First-principles data

[HISS] LaAgOSe in P4/nmm, (100) surface, 6.1 Å film (remark: doubtful: it includes the strain energy of another functional's geometry): surface energy = 0.93 J/m2
[PET-MAD-S 1.6 (machine-learned potential)] RbK2Bi in P-6m2, (11-20) surface, 15.4 Å film: surface energy = 0.27 J/m2
[DFT (r2SCAN)] tetragonal Al1 Au1 Ti1 in I4mm: density of states within about 0.2 eV of the Fermi level = 0.498 states/eV per atom, mean Fermi velocity = 4.387 10⁵ m/s
[hybrid DFT (HSE06)] (100) tetragonal Ge2 La1 Ni1 Pd1 surface in P4/nmm, film thickness 8.4 Å: density of states within about 0.2 eV of the Fermi level = 0.268 states/eV per atom
[DFT-LDA] trigonal Br1 Ca2 H3 in P3̄m1 (remark: doubtful: it includes the strain energy of another functional's geometry): formation energy = -1.17 eV/atom
[SevenNet-l3i5 (machine-learned potential)] trigonal Ag1 In1 Sr1 in P31m, Au_Ag defect (next to 3 In and 6 Sr), 1/9 substitution: substitution energy = -0.90 eV
[WC] Cs2GeF2Cl4 in I4/mmm, Ga substituting for Ge, 1 in 4 (remark: doubtful: it includes the strain energy of another functional's geometry): substitution energy = 1.14 eV
[PBEsol+SOC] Ta2VO6 in P42/mnm (remark: not the ground state): largest spin moment on one atom = 2.301 μB, largest orbital moment on one atom, in size = 0.055 μB
[optB86b-vdW] (100) tetragonal Co1 P2 U1 surface in P4/nmm, film thickness 7.3 Å: calculated band gap = 0.00 eV
[DFT (PBEsol)] (110) tetragonal Ge1 Se5 Sn4 surface in I4, film thickness 13.1 Å: surface energy = 0.29 J/m2
[mBEEF] hexagonal As4 Ca1 Co6 in P6̄m2, Pd_Co defect (11-fold site), 1/18 substitution: density of states within about 0.4 eV of the Fermi level = 0.654 states/eV per atom
[r2SCAN+rVV10] (101̄0) hexagonal Ga1 O1 Sc3 surface in P6₃/mmc, film thickness 15.8 Å: surface energy = 1.51 J/m2
[rVV10] rhombohedral As1 Cd1 I1 Sr1 in R3̄m, two-dimensional structure, 1-layer: formation energy = -1.11 eV/atom
[EV93] monoclinic Ge2 La2 Pd1 in C2/m, neutral Hᵢ defect, periodic cell with 30 atoms: density of states within about 0.4 eV of the Fermi level = 0.564 states/eV per atom
[r2SCAN+rVV10] hexagonal Cu1 Ni3 Y2 in P6₃/mmc: density of states within about 0.4 eV of the Fermi level = 0.573 states/eV per atom
[DFT (r2SCAN)] rhombohedral Ir1 K1 S2 in R3m, Sb_S defect (site 1 of 2), 1/14 substitution: lattice constant a = 3.728 Å, lattice constant c = 20.70 Å, mean distance from the doped site to its 3 nearest neighbours = 2.564 Å, change in volume per atom = 2.982 %
[DFT-LDA] BiTlF6 in R-3, Pb substituting for Bi, 1 in 4 (remark: doubtful: it includes the strain energy of another functional's geometry): substitution energy = 1.67 eV
[vdW-DF-cx] tetragonal Al2 Ca1 Zn4 in I4/mmm, neutral V_Ca defect, periodic cell with 28 atoms: density of states within about 0.4 eV of the Fermi level = 0.332 states/eV per atom
[hybrid DFT (HSE06)] hexagonal Ge2 Rh3 Zr1 in P6₃/mmc, Ga_Ge defect, 1/12 substitution: density of states within about 0.4 eV of the Fermi level = 0.244 states/eV per atom
[BLYP] Ta2PtAl3 in P63/mmc: calculated band gap = 0.00 eV
[hybrid DFT (HSE06)] monoclinic C3 Ge2 Si7 in Cm (remark: doubtful: it includes the strain energy of another functional's geometry): formation energy = 0.28 eV/atom
[WC] Au3Cu2 in I4/mmm: calculated band gap = 0.00 eV
[GAM] (100) tetragonal Mo1 Pt4 surface in I4/m, film thickness 15.5 Å: work function = 5.01 eV
[r2SCAN+D3(BJ)+SOC] tetragonal La4 Mg1 Zn1 in P4/mmm, Ca_Mg defect, 1/4 substitution: density of states within about 0.4 eV of the Fermi level = 1.177 states/eV per atom